DFT results

r2SCAN meta-GGA gives the Hf<sub>Al</sub>–H<sub>i</sub> pair in wurtzite AlN in P6<sub>3</sub>mc, hexagonal (q = 0) a Bader charge of N (one atom 3.4 Å from the defect's centre) of -2.39 e, a Bader charge of Al (one atom 3.5 Å from the defect's centre) of 2.40 e, a Bader charge of N (mean over 2 atoms 4.1 Å from the defect's centre) of -2.39 e, a Bader charge of Al (one atom 4.5 Å from the defect's centre) of 2.40 e, a Bader charge of Al (one atom 4.7 Å from the defect's centre) of 2.40 e and a Bader charge of Al (one atom 5.3 Å from the defect's centre) of 2.40 e.
GGA-PBEsol predicts that the band of the torsion of OH bonded to Si (one mode per cell) at the reacting site after the step O-H* + HfI4 → O-HfI3* + HI on (101)-oriented alpha-cristobalite SiO<sub>2</sub> with 4.9 Q3 Si-OH surface sites per nm² (simulation cell of 1.6 nm²) (remark: such values missed their lab check in r2SCAN+rVV10; the product may have lower forms) has a harmonic wavenumber of 477 cm-1.
HSE06-D3(BJ)//r²SCAN+rVV10 gives the ligand transfer F* + In(CH3)3 → CH3* + InF(CH3)2, which hands CH3 to a top Sc atom (originally bonded to 5 F) on ScF<sub>3</sub>(100) at its fivefold site (cell area 1.62 nm²) (remark: r2SCAN+rVV10 missed its lab check on barriers; no saddle was found; the product has a lower form) an activation barrier (from the adsorbed state) of 3.43 eV.
ωB97M-V/SMD//B3LYP-D4 predicts that the aqueous cleavage of the In-N bond of In(NH2)2(NH3)-NHIn(NH2)2(NH3) (a cluster model of InN) by F⁻ (3 further explicit waters, etchant at 1 mol/L, a path on which the metal first binds the new group) (remark: this method missed its lab check; includes the metal's uptake of water; the metal may hold too few waters; forms with a further bridge, which can be much lower, were left out) has a Gibbs energy of the reactant complex relative to the separated reactants (25 °C) of -106.5 kJ/mol, a Gibbs energy of the first transition state relative to the separated reactants (In-F forms, 25 °C) of -67.1 kJ/mol, a Gibbs energy of the intermediate relative to the separated reactants (with the bond whole and a new group other than water on the metal, 25 °C) of -89.9 kJ/mol, a Gibbs energy of the second transition state relative to the separated reactants (In-N breaks, 25 °C) of -63.2 kJ/mol and a Gibbs energy of the product complex relative to the separated reactants (25 °C) of -77.0 kJ/mol.
DFT-LDA gives rutile TiO2 with 1 Be for Ti and 2 Sb for Ti in 16 formula units (lowest arrangement found, stress-free, space group P1, the ideal rutile cell's axes a ≤ b, single domain at 0 K and fixed strain) (remark: the same calculation in r2SCAN+rVV10 missed its lab check; the rutile cell is partly reconstructed; the rutile cell can't hold a distortion that may lower it; the cell is polar, so this may be a frozen ferroelectric's response; undoped rutile TiO2 comes out much too soft) a permittivity between fields of ±1 MV/cm (along c) of 121, a polarization induced by 1 MV/cm (along c, in the stiffer sense) of 10.65 μC/cm², an energy density stored at 1 MV/cm (along c, in the stiffer sense) of 5.06 J/cm³, a polarization induced by 1 MV/cm (along c, in the softer sense) of 10.66 μC/cm² and an energy density stored at 1 MV/cm (along c, in the softer sense) of 5.05 J/cm³.
r²SCAN+rVV10 gives the reaction Ge-H* + ZrCl4 → Ge-Cl* + ZrHCl3 (ligand's swap with surface hydrogen) on Ge(100)-(2×1), with one H on each dimer atom (1.28 nm² cell) a Ge-Cl distance at the transition state (a bond that the reaction forms) of 2.41 Å, a Zr-H distance at the transition state (a bond that the reaction forms) of 1.90 Å, a Ge-H distance at the transition state (a bond that the reaction breaks) of 2.11 Å, a Zr-Cl distance at the transition state (a bond that the reaction breaks) of 2.60 Å and a lower bound on the transition state's imaginary frequency of 57 cm-1.
HSE06 ΔSCF on r²SCAN geometries predicts that an O atom (neighbours Zn at 1.95 Å (which has 5 O), Ga at 1.95 Å (5 O), In at 2.06 Å (6 O); 2.4 Å from the defect) at interstitial H (charge -1; as H on metal; nearest metals Ga at 1.7 Å, In at 1.8 Å, Zn at 3.0 Å, In at 3.0 Å and Zn at 3.1 Å) in amorphous In-Ga-Zn-O (In:Ga:Zn = 2:1:2) (remark: not checked against measurements; a learned potential made the glass; usually not the lowest form at this charge; includes a lasting rearrangement of the glass; without the cell's charged background, about 0.2 eV higher per unit of positive charge) has a core-level O 1s binding-energy shift (relative to its element's mean in the defect-free film) of -0.66 eV.
r²SCAN molecular dynamics gives the recoil ejection of Pt from the surface of clean Pt(111) surface (E<sub>recoil</sub> = 7.781 eV, directed along the outward normal, on the topmost Pt (9 Pt–Pt bonds to the slab), A<sub>cell</sub> = 0.80 nm², T = 0 K, single run) a rise of the Pt (at 204.23 fs) of 3.53 Å and a rise of the Pt (at 270.23 fs) of 4.03 Å.
r²SCAN+rVV10 gives the reaction Si-C + HCl → Si-Cl + H-C of one molecule with one Si-C bond in amorphous SiOC (9 at.% C, no H, modeled as Si<sub>42</sub>C<sub>10</sub>O<sub>64</sub>) (at one 1.88 Å bond picked for a low product, with the attacked Si bonded to 3 O and 1 C, and the leaving C to 4 Si at angles of 108°, 110° and 128° to the bond, with the molecule beside it, before it reacts) (remark: the glass is a bond-switching model) a distance from the attacked Si to the leaving C of 1.88 Å, a distance from the attacked Si to the molecule's Cl of 4.64 Å, a distance from the molecule's Cl to the transferred H of 1.29 Å and a distance from the leaving C to the transferred H of 4.62 Å.
HSE06 (partly with r²SCAN force constants) + T-matrix and Boltzmann transport predicts that Na<sub>i</sub> in wurtzite GaN (q = +1, defect density 1×10²⁰ cm⁻³, RTA at 300 K, without phonon-carrier scattering) (remark: the same calculation in r2SCAN missed its lab check on dopants that give free carriers; the defect's scattering is probably a little low) has a phonon frequency (below which 50% of the heat is carried) of 2.2 THz and a phonon mean free path (below which 50% of the heat is carried) of 1100 nm.
ωB97M-V with measured sublimation enthalpies gives the reaction Co(Me-amd)2(g) + 4 O2(g) → Co(s) + 4 CO2(g) + 4 HCN(g) + 7 H2(g) (Me-amd: N,N'-dimethylacetamidinate) (remark: this method missed its lab check) a reaction enthalpy at 298 K of -11.47 eV.
GGA-PBEsol gives Ru on Mo's site at the ⟨100⟩ edge dislocation in Mo in Im-3m (Burgers vector ⟨100⟩, line along ⟨011⟩, glide plane (011), one defect per 8.9 Å of line) a distance from Ru to its nearest atom (in the bulk) of 2.73 Å and a Löwdin charge of Ru (in the bulk) of 0.14 e.
HISS predicts that Ni<sub>i</sub> in m-HfO<sub>2</sub> (total magnetic moment 0 μB for q = +2 and 1 μB for q = +1) (remark: a lower electronic state was found; such values missed their lab check) has a vertical emission energy if radiative (electron capture at charge +2) of 1.87 eV and a vertical photoionization energy (electron release from charge +1) of 4.82 eV.
r²SCAN ΔSCF on HSE06 geometries gives a Si atom (bonded to 2 O at 1.63 to 1.77 Å and 2 C at 1.86 to 1.88 Å; 3.2 Å from the defect's centre; 0.7 Å into the 4H-SiC from the interface) at a Si vacancy (charge +1; spin moment 1 μB; 0.7 Å into the 4H-SiC from the interface) in a stack of SiO<sub>2</sub>/4H-SiC(11-20) interface (remark: atoms' shifts narrowly missed their lab check; one small model of the interface; the mean of any spin-split line; includes a wider rearrangement of the stack; atoms move off their sites; the frozen core made Si's shifts 12% too large in test molecules) a core-level Si 2p binding-energy shift (relative to the same atom without the defect) of 1.65 eV.
r²SCAN+rVV10//rev-vdW-DF2 predicts that bond cleavage in HCOOH* to yield HCOO* and H* on Rh(211) with an acetylacetonate adlayer of 1.7 ligands nm⁻² (1.78 nm² cell, acac: acetylacetonate) (remark: the same calculation in rev-vdW-DF2 missed its lab check on clean surfaces' barriers; any barrier to entering the layer is left out; the slab's lower magnetic state isn't used) has an energy of the transition state relative to the gas-phase reactant of -0.84 eV.
optB88-vdW//rev-vdW-DF2 gives atomic O adsorbed on Ir(211) precovered with 1.6 hfac per nm² (1.82 nm² cell, hfac: hexafluoroacetylacetonate) (remark: the same calculation in rev-vdW-DF2 missed its lab check on clean surfaces) a formation energy (against H2O(g) and H2(g)) of 0.03 eV.
r²SCAN+rVV10 gives a Ga dangling bond (backed by three N) near the interface of SiO2 on the polar faces of Al0.25Ga0.75N (0.6 Å into the Al0.25Ga0.75N from interface 1, the metal face, (0001), of Al0.25Ga0.75N against SiO2, total charge 0, reaction: among the atoms of Ga• + H2S, a step that breaks Ga-O and S-H and forms Al-S, Ga-O and O-H) (remark: one path at one site in one model; a more direct path may be much lower; not checked against measurements) a forward barrier of 1.07 eV and a reverse barrier of 1.23 eV.
RPBE predicts that a single Fe adatom at a B step (with a triangular microfacet) of Cu(111) has an energy at the step's foot relative to the terrace of -0.669 eV.
r²SCAN+rVV10 predicts that the TaC/Al<sub>0.75</sub>Y<sub>0.25</sub>N/TaC stack in short circuit ((0001)-oriented wurtzite film, Ta-terminated (111) electrodes) (thickness: 8 cation planes, alloy ordering: zigzag chains of the minority cation, electrodes: B1 TaC strained to the film, model: abrupt, single-domain, interface: the one P points away from) (remark: not checked against measurements; the electrode is strained by up to 6.2%) has an areal density of contacts from the film's Y to the electrode's Ta of 8.1 per nm², a shortest length of contacts from the film's Y to the electrode's Ta of 3.24 Å and a mean length of contacts from the film's Y to the electrode's Ta of 3.27 Å.
LAK on r²SCAN geometries predicts that a Zn atom (bonded to 4 O; 3.64 Å from the defect) at interstitial H (charge -1; as a hydroxyl; nearest metals Zn at 2.4 Å, In at 2.8 Å, In at 2.9 Å, In at 3.0 Å and In at 3.1 Å) in a-In-Zn-O (cation ratio In:Zn = 2:1) (remark: such values missed their lab check; a learned potential made the glass; metals trap two of the electrons, and in HSE06 such forms are almost never as stable as charge +1; the sign means little, as η is near 1) has a quadrupole coupling C_Q of ⁶⁷Zn of -22.4 MHz.
r2SCAN meta-GGA predicts that an additional hafnium atom in the amorphous Si<sub>3</sub>N<sub>4</sub> matrix (charge: 0, configurational average over supercells) (remark: a learned potential made the glass) has a Bader charge of Hf (at the transition state of migration) of 2.02 e, a net spin moment (at the transition state of migration) of 0.0 μB, a distance from Hf to its nearest atom (at the transition state of migration) of 2.01 Å and a strain energy of the glass (at the transition state of migration) of 10.93 eV.
r²SCAN on r²SCAN+rVV10 geometries predicts that F-doped 2H-MoTe<sub>2</sub> (P63/mmc) with 2.08% of Te sites substituted (5.4×10²⁰ cm⁻³) (layered bulk, q = 0 dopants in a periodic supercell, cell fixed at the host r2SCAN+rVV10 lattice, dopant site m, spin-orbit coupling not included) (remark: not checked against measurements; another form is close in energy, and other methods may prefer it; other states lie between the host-like edges) has a calculated change in the band gap on doping (between the host-like band edges) of 0.013 eV.
r²SCAN+rVV10 predicts that h-BN-like GaN with 16.7% In substitution on the cation sublattice, layers constrained to be planar (-2% biaxial strain relative to the wurtzite phase's (0001) plane, one Ga<sub>40</sub>In<sub>8</sub>N<sub>48</sub> SQS cell) (remark: not checked against measurements) has a lattice constant a of 3.172 Å and a lattice constant c of 5.619 Å.
r²SCAN ΔSCF on r²SCAN+rVV10 geometries predicts that an F atom (in C4F3; bonded to C; F-C 1.31 Å; one of 2 alike) of reacted hexafluorobutadiene (split into 3 × F (on Al and Ru) and C4F3 (on Al and Ru)) on bare RuAl(110) (coverage 1.00 per nm²) (remark: not checked against measurements; other products may be lower) has a core-level F 1s binding-energy shift (relative to F bonded to C in gaseous C4F6, F-C 1.31 Å, after adding the adsorbate-free surface's work function) of -2.55 eV, an initial-state part of the F 1s shift (relative to F bonded to C in gaseous C4F6, F-C 1.31 Å, after adding the adsorbate-free surface's work function) of -0.24 eV and a final-state (screening) part of the F 1s shift (relative to F bonded to C in gaseous C4F6, F-C 1.31 Å, after adding the adsorbate-free surface's work function) of -2.31 eV.
r²SCAN+rVV10 predicts that ZrO<sub>2</sub> in the tetragonal P42/nmc structure with Sc replacing 6.25% of the cations and H replacing 3.12% of the anions (relaxed lattice parameters and positions (zero stress), one Zr<sub>30</sub>Sc<sub>2</sub>O<sub>62</sub>H<sub>2</sub> SQS, no configurational averaging) (remark: this method missed its lab check) has a mean static permittivity (at fixed strain) of 45.1, a lowest principal static permittivity (at fixed strain) of 18.8, a middle principal static permittivity (at fixed strain) of 57.4 and a highest principal static permittivity (at fixed strain) of 59.0.
HSE06-D3(BJ)//r²SCAN+rVV10 predicts that the ligand transfer F* + Al(C2H5)3 → C2H5* + AlF(C2H5)2, which hands C2H5 to a top Zr atom (originally bonded to 6 F) on (-111) face of β-ZrF<sub>4</sub> (cell area 1.80 nm²) (remark: not checked against measurements) has an energy of the most strongly bound state found (relative to the separated reactants) of -1.59 eV and a reaction energy (from the most strongly bound state found to the separated products) of 1.73 eV.
r²SCAN-D4/SMD//B3LYP-D4 predicts that joint attack of aqueous HF and H<sub>3</sub>O⁺ on cluster-modeled low-k organosilicate (Si(OH)<sub>2</sub>F-CH<sub>3</sub>) with Si-C bond rupture (3 more waters included explicitly, 1 mol dm⁻³ etchant with its components already associated, proceeds associatively) (remark: this method missed its lab check) has a Gibbs energy of the reactant complex relative to the separated reactants (25 °C) of 22.0 kJ/mol, a Gibbs energy of the first transition state relative to the separated reactants (Si-F forms and H transfer, 25 °C) of 54.9 kJ/mol, a Gibbs energy of the intermediate relative to the separated reactants (adduct, 25 °C) of 38.6 kJ/mol, a Gibbs energy of the second transition state relative to the separated reactants (Si-C breaks and H transfer, 25 °C) of 135.9 kJ/mol and a Gibbs energy of the product complex relative to the separated reactants (25 °C) of -80.1 kJ/mol.
RPBE ΔSCF on r²SCAN+rVV10 geometries gives a C atom (in C4H10AlO; bonded to H, O and 2 C) of the adsorbed product of the step AlMe2(OiPr) → AlMe(OiPr)* + Me* on pristine TiN(100) (0.86 nm⁻² coverage) (remark: not checked against measurements; the program warned about the relaxation's electronic state; the product may have lower forms; the hole is probably overscreened in this small cell) a core-level C 1s binding-energy shift (relative to C bonded to H, O and 2 C in gaseous AlMe2(OiPr), after adding the adsorbate-free surface's work function) of -1.70 eV.
ωB97M-V with measured sublimation enthalpies gives the reaction of WOF<sub>4</sub>(g) with 2 H<sub>2</sub>O(g) to give W(s), 3/2 O<sub>2</sub>(g) and 4 HF(g) (remark: this method missed its lab check) a reaction enthalpy at 298 K of 8.64 eV.
r2SCAN meta-GGA gives an O atom (bonded to 1 In, 1 Ga and 1 Zn; 3.70 Å from the defect) at an O vacancy holding one H (charge -1; as H on metal; the missing O was bonded to 3 In and 1 Zn; nearest metals Zn at 2.1 Å, In at 2.3 Å, In at 2.5 Å, In at 2.5 Å and In at 2.8 Å) in low-density amorphous structure of InGaZnO<sub>4</sub> at 5.53 grams per cubic centimetre (remark: such values missed their lab check; a learned potential made the glass; it may ionize in a larger cell; metals trap two of the electrons, and in HSE06 such forms are almost never as stable as charge +1) a quadrupole coupling C_Q of ¹⁷O of 5.43 MHz and a field-gradient asymmetry η of 0.48.
PBEsol on r²SCAN geometries gives one additional La atom in normal-density a-SiO<sub>2</sub> (bond-switching model) (charge: +1, configurational average over supercells) (remark: not checked against measurements; the glass is a bond-switching model; a lower path may be missing) a barrier to migrate 10 Å from its lowest site of 2.29 eV.
DD-RSH-CAM predicts that Pt<sub>Cd</sub> in wurtzite CdS has a highest stable charge of 1 e and a lowest stable charge of -1 e.